Simulation summary

Within ωB97M-V/SMD//B3LYP-D4 with 12 explicit outer waters, the deprotonation of [Ag(C<sub>2</sub>H<sub>4</sub>NO<sub>2</sub>)(H<sub>2</sub>O)<sub>2</sub>] in water to give [Ag(C<sub>2</sub>H<sub>4</sub>NO<sub>2</sub>)(OH)]⁻, H<sub>2</sub>O and H⁺ (ligand, in any protonation state: glycinate) (remark: this method missed its lab check; the method's mean absolute error on like measurements is 1.6 log units) is found to have an acid dissociation constant (pKa) at 25 °C of 9.9 and a standard free energy of reaction (ΔG°_r, 25 °C) of 56.7 kJ/mol.
the reaction [Hg(SO<sub>4</sub>)(H<sub>2</sub>O)<sub>5</sub>] ⇌ [Hg(SO<sub>4</sub>)(OH)(H<sub>2</sub>O)<sub>2</sub>]⁻ + 2 H<sub>2</sub>O + H⁺ in aqueous solution (ligand, in any protonation state: sulfate) was studied in ωB97M-V/SMD//B3LYP-D4 with 12 explicit outer waters plus a DLPNO-CCSD(T) correction found without them (remark: the same calculation in ωB97M-V/SMD missed its lab check; the method's mean absolute error on like measurements is 1.9 log units), where its acid dissociation constant (pKa) at 25 °C equals 2.1.
Within DLPNO-CCSD(T)/CBS//B3LYP-D4 plus ωB97M-V/SMD solvation with no outer waters and a literature proton hydration energy, the aqueous-phase conversion of [Au(C<sub>2</sub>O<sub>4</sub>)(H<sub>2</sub>O)<sub>2</sub>]⁺ to [Au(C<sub>2</sub>O<sub>4</sub>)(OH)(H<sub>2</sub>O)] with release of H⁺ (ligand, in any protonation state: oxalate) (remark: the same calculation in ωB97M-V/SMD missed its lab check; the method's mean absolute error on like measurements is 4.4 log units) is found to have an acid dissociation constant (pKa) at 25 °C of -6.5.
the deprotonation of [Zr(C<sub>4</sub>H<sub>3</sub>O<sub>6</sub>)(OH)(H<sub>2</sub>O)<sub>4</sub>] in water to give [Zr(C<sub>4</sub>H<sub>3</sub>O<sub>6</sub>)(OH)<sub>2</sub>(H<sub>2</sub>O)<sub>2</sub>]⁻, H<sub>2</sub>O and H⁺ (ligand, in any protonation state: L-tartrate) was studied in ωB97M-V/SMD//B3LYP-D4 with 12 explicit outer waters (remark: this method missed its lab check; the method's mean absolute error on like measurements is 1.6 log units), where its acid dissociation constant (pKa) at 25 °C equals 4.2 and its standard free energy of reaction (ΔG°_r, 25 °C) equals 24.0 kJ/mol.
Within PBE0-D3(BJ)/SMD//B3LYP-D4 with 12 explicit outer waters, the reaction [WOCl(OH)<sub>2</sub>(H<sub>2</sub>O)<sub>2</sub>](aq) ⇌ [WOCl(OH)<sub>3</sub>(H<sub>2</sub>O)]⁻(aq) + H⁺(aq) (remark: the same calculation in ωB97M-V/SMD missed its lab check; the method's mean absolute error on like measurements is 2.2 log units) is found to have an acid dissociation constant (pKa) at 25 °C of 2.8.
Within ωB97M-V/C-PCM//B3LYP-D4 with no outer waters and a literature proton hydration energy, the aqueous equilibrium [B(H3SiO4)(OH)2] + H2O ⇌ [B(H3SiO4)(OH)3]⁻ + H⁺ (ligand, in any protonation state: silicate) (remark: the same calculation in ωB97M-V/SMD missed its lab check) is found to have an acid dissociation constant (pKa) at 25 °C of 10.6.
Within ωB97M-V/SMD//B3LYP-D4 with 12 explicit outer waters plus a DLPNO-CCSD(T) correction found without them, the aqueous equilibrium [Ru(C2H8N2)(H2O)4]²⁺ ⇌ [Ru(C2H8N2)(OH)(H2O)3]⁺ + H⁺ (ligand, in any protonation state: ethylenediamine) (remark: the same calculation in ωB97M-V/SMD missed its lab check; the method's mean absolute error on like measurements is 1.9 log units) is found to have an acid dissociation constant (pKa) at 25 °C of 9.2.
Within PBE0-D3(BJ)/SMD//B3LYP-D4 with no outer waters and a literature proton hydration energy, [Co(C<sub>2</sub>H<sub>7</sub>NO)(H<sub>2</sub>O)<sub>4</sub>]³⁺(aq) ⇌ [Co(C<sub>2</sub>H<sub>6</sub>NO)(H<sub>2</sub>O)<sub>4</sub>]²⁺(aq) + H⁺(aq) (ligand, in any protonation state: ethanolamine) (remark: the same calculation in ωB97M-V/SMD missed its lab check; the method's mean absolute error on like measurements is 4.1 log units) is found to have an acid dissociation constant (pKa) at 25 °C of -4.0.
Within ωB97M-V/SMD//B3LYP-D4 with no outer waters and a literature proton hydration energy, the aqueous-phase conversion of [Co(C<sub>3</sub>H<sub>2</sub>O<sub>4</sub>)(H<sub>2</sub>O)<sub>4</sub>]⁺ to [Co(C<sub>3</sub>H<sub>2</sub>O<sub>4</sub>)(OH)(H<sub>2</sub>O)<sub>3</sub>] with release of H⁺ (ligand, in any protonation state: malonate) (remark: this method missed its lab check; the method's mean absolute error on like measurements is 4.1 log units) is found to have an acid dissociation constant (pKa) at 25 °C of 0.8 and a standard free energy of reaction (ΔG°_r, 25 °C) of 4.4 kJ/mol.
Within LC-ωPBE-D3(BJ)/SMD//B3LYP-D4 with no outer waters and a literature proton hydration energy, the aqueous equilibrium [Sn(H3SiO4)(H2O)4]⁺ ⇌ [Sn(H3SiO4)(OH)(H2O)2] + H2O + H⁺ (ligand, in any protonation state: silicate) (remark: the same calculation in ωB97M-V/SMD missed its lab check; the method's mean absolute error on like measurements is 4.1 log units) is found to have an acid dissociation constant (pKa) at 25 °C of 1.5.
the reaction [ScF<sub>3</sub>(H<sub>2</sub>O)<sub>3</sub>](aq) ⇌ [ScF<sub>3</sub>(OH)(H<sub>2</sub>O)<sub>2</sub>]⁻(aq) + H⁺(aq) was studied in ωB97M-V/SMD//B3LYP-D4 with 12 explicit outer waters (remark: this method missed its lab check; the method's mean absolute error on like measurements is 1.6 log units), where its acid dissociation constant (pKa) at 25 °C equals 7.1 and its standard free energy of reaction (ΔG°_r, 25 °C) equals 40.5 kJ/mol.
Within r²SCAN-D4/SMD//B3LYP-D4 with no outer waters and a literature proton hydration energy, the reaction [Sn(C<sub>6</sub>H<sub>6</sub>O<sub>7</sub>)(H<sub>2</sub>O)](aq) ⇌ [Sn(C<sub>6</sub>H<sub>5</sub>O<sub>7</sub>)(H<sub>2</sub>O)]⁻(aq) + H⁺(aq) (ligand, in any protonation state: citrate) (remark: the same calculation in ωB97M-V/SMD missed its lab check; the method's mean absolute error on like measurements is 4.0 log units) is found to have an acid dissociation constant (pKa) at 25 °C of 0.1.
Within DLPNO-CCSD(T)/CBS//B3LYP-D4 plus ωB97M-V/SMD solvation with no outer waters and a literature proton hydration energy, [Pt(NH<sub>2</sub>OH)(H<sub>2</sub>O)<sub>3</sub>]2+ = [Pt(NH<sub>2</sub>OH)(OH)(H<sub>2</sub>O)<sub>2</sub>]+ + H+ (aqueous) (ligand, in any protonation state: hydroxylamine) (remark: the same calculation in ωB97M-V/SMD missed its lab check; the method's mean absolute error on like measurements is 4.4 log units) is found to have an acid dissociation constant (pKa) at 25 °C of -2.9.
Within DLPNO-CCSD(T)/CBS//B3LYP-D4 plus ωB97M-V/SMD solvation with no outer waters and a literature proton hydration energy, the aqueous-phase conversion of [Sn(CH<sub>3</sub>N<sub>5</sub>)(OH)(H<sub>2</sub>O)<sub>2</sub>]⁺ to [Sn(CH<sub>2</sub>N<sub>5</sub>)(OH)(H<sub>2</sub>O)<sub>2</sub>] with release of H⁺ (ligand, in any protonation state: 5-aminotetrazolate) (remark: the same calculation in ωB97M-V/SMD missed its lab check; the method's mean absolute error on like measurements is 4.4 log units) is found to have an acid dissociation constant (pKa) at 25 °C of 4.5.
Within PBE0-D3(BJ)/SMD//B3LYP-D4 with no outer waters and a literature proton hydration energy, the aqueous equilibrium [Pd(C2H3O2)(H2O)3]⁺ ⇌ [Pd(C2H3O2)(OH)(H2O)2] + H⁺ (ligand, in any protonation state: acetate) (remark: the same calculation in ωB97M-V/SMD missed its lab check; the method's mean absolute error on like measurements is 4.1 log units) is found to have an acid dissociation constant (pKa) at 25 °C of 3.9.
Within PBE0-D3(BJ)/SMD//B3LYP-D4 with 12 explicit outer waters, the reaction [As(C<sub>2</sub>H<sub>3</sub>O<sub>2</sub>)(OH)<sub>2</sub>](aq) ⇌ [AsO(C<sub>2</sub>H<sub>3</sub>O<sub>2</sub>)(OH)]⁻(aq) + H⁺(aq) (ligand, in any protonation state: acetate) (remark: the same calculation in ωB97M-V/SMD missed its lab check; the method's mean absolute error on like measurements is 2.2 log units) is found to have an acid dissociation constant (pKa) at 25 °C of 7.7.
the reaction [Y(C<sub>2</sub>H<sub>5</sub>O<sub>7</sub>P<sub>2</sub>)(H<sub>2</sub>O)<sub>6</sub>] ⇌ [Y(C<sub>2</sub>H<sub>4</sub>O<sub>7</sub>P<sub>2</sub>)(H<sub>2</sub>O)<sub>4</sub>]⁻ + 2 H<sub>2</sub>O + H⁺ in aqueous solution (ligand, in any protonation state: 1-hydroxyethane-1,1-diphosphonate) was studied in r²SCAN-D4/SMD//B3LYP-D4 with 12 explicit outer waters (remark: the same calculation in ωB97M-V/SMD missed its lab check; the method's mean absolute error on like measurements is 2.6 log units), where its acid dissociation constant (pKa) at 25 °C equals 6.7.
Within LC-ωPBE-D3(BJ)/SMD//B3LYP-D4 with no outer waters and a literature proton hydration energy, the aqueous equilibrium [Pd(C2H7NO)(H2O)2]²⁺ ⇌ [Pd(C2H6NO)(H2O)2]⁺ + H⁺ (ligand, in any protonation state: ethanolamine) (remark: the same calculation in ωB97M-V/SMD missed its lab check; the method's mean absolute error on like measurements is 4.1 log units) is found to have an acid dissociation constant (pKa) at 25 °C of 2.2.
Within ωB97M-V/C-PCM//B3LYP-D4 with no outer waters and a literature proton hydration energy, [Pd(C<sub>2</sub>H<sub>8</sub>N<sub>2</sub>)(H<sub>2</sub>O)<sub>2</sub>]2+ = [Pd(C<sub>2</sub>H<sub>8</sub>N<sub>2</sub>)(OH)(H<sub>2</sub>O)]+ + H+ (aqueous) (ligand, in any protonation state: ethylenediamine) (remark: the same calculation in ωB97M-V/SMD missed its lab check) is found to have an acid dissociation constant (pKa) at 25 °C of 0.8.
Within DLPNO-CCSD(T)/CBS//B3LYP-D4 plus ωB97M-V/SMD solvation with no outer waters and a literature proton hydration energy, [Sc(NO<sub>3</sub>)(H<sub>2</sub>O)<sub>5</sub>]2+ = [Sc(NO<sub>3</sub>)(OH)(H<sub>2</sub>O)<sub>4</sub>]+ + H+ (aqueous) (ligand, in any protonation state: nitrate) (remark: the same calculation in ωB97M-V/SMD missed its lab check; the method's mean absolute error on like measurements is 4.4 log units) is found to have an acid dissociation constant (pKa) at 25 °C of 2.2.